Computed values

Sr3Au8Sn3 (Pnnm), (010) surface by RPBE -> H adsorption energy (RPBE) 0.09 eV, S adsorption energy (RPBE) -0.97 eV, DFT-RPBE ΔΔE_ads(H − S) 1.05 eV
intermetallic Fe3Ni2(107) (I4/mmm) by r2SCAN meta-GGA -> surface energy 2.52 J m⁻²